RPBE on r2SCAN geometries predicts that Mg impurity in ScAl (Pm-3m) (rich limits from the elemental reference phases or the onset of spontaneous vacancy formation, neglecting secondary compound phases) (remark: the same calculation in r2SCAN missed its lab check; this route is in doubt) has an activation energy for Sc-vacancy-mediated diffusion at equilibrium under Sc-rich conditions, referenced to the most stable site of 3.56 eV, an equilibrium activation energy Q for diffusion via Al vacancies in the Sc-rich limit, measured from its lowest-energy site of 2.91 eV, an equilibrium activation energy Q for diffusion via Sc vacancies in the Al-rich limit, measured from its lowest-energy site of 1.52 eV and an activation energy for Al-vacancy-mediated diffusion at equilibrium under Al-rich conditions, referenced to the most stable site of 4.33 eV.